With DFT (r2SCAN), we obtain for the (110) surface of TaPtCuZn [F-43m] (4.3 Å film) a density of states within about 0.2 eV of the Fermi level of 0.756 states/eV per atom.
Calculations on the MnAgZn(110) surface [P4/nmm, No. 129] (3.9 Å slab) with optPBE-vdW yield a density of states within about 0.2 eV of the Fermi level of 0.869 states/eV per atom.
With HISS, we obtain for the La$_{2}$Pd$_{6}$P(0001) surface [R$\bar{3}$m, No. 166] (5.7 Å slab) a density of states within about 0.2 eV of the Fermi level of 0.612 states/eV per atom.
Calculations on the TaWO$_{4}$(100) surface [Pmn2$_{1}$, No. 31] (8.3 Å slab) with hybrid DFT (HSE06) yield a density of states within about 0.2 eV of the Fermi level of 0.168 states/eV per atom.
Calculations on Ni$_{4}$ZnO$_{5}$ [Immm, No. 71] with DFT (PBEsol) (remark: not the ground state) yield a density of states within about 0.2 eV of the Fermi level of 0.576 states/eV per atom, a spin polarisation near the Fermi level of -17.44 % and a largest spin moment on one atom of 1.391 μB.
Calculations on the CoPt$_{3}$Ni$_{2}$(100) surface [C2/m, No. 12] (12.9 Å slab) with optB86b-vdW yield a density of states within about 0.2 eV of the Fermi level of 1.393 states/eV per atom, a spin polarisation near the Fermi level of -60.03 % and a largest spin moment on one atom of 1.893 μB.
With DFT (r2SCAN), we obtain for the RhNiP(100) surface [P4/nmm, No. 129] (8.7 Å slab) a density of states within about 0.2 eV of the Fermi level of 0.405 states/eV per atom.
Calculations on the Ba$_{2}$Mg$_{6}$Sn$_{3}$(10$\bar{1}$0) surface [P$\bar{6}$2m, No. 189] (7.6 Å slab) with DFT (r2SCAN) yield a density of states within about 0.2 eV of the Fermi level of 0.335 states/eV per atom.
With DFT (PBEsol), we obtain for the (11-20) surface of ScAuIn [P-6m2] (9.3 Å film) a density of states within about 0.2 eV of the Fermi level of 1.059 states/eV per atom.
With DFT (LDA), we obtain for a (010) film of CaMg2Cu2 (about 9 Å thick (on the ordered crystal's own axes)) (remark: doubtful) a density of states within about 0.2 eV of the Fermi level of 0.511 states/eV per atom.
Calculations on a (11$\bar{2}$0) slab of Hf$_{2}$ZnN (~10 Å thick, indexed on the ordered crystal's axes, outermost Zn replaced by Mg) with hybrid DFT (HSE06) yield a density of states within about 0.2 eV of the Fermi level of 0.351 states/eV per atom.
Calculations on a (110) film of ScPtAgZn (about 9 Å thick, with Au for the outermost Ag) with BLYP (remark: doubtful) yield a density of states within about 0.2 eV of the Fermi level of 0.511 states/eV per atom.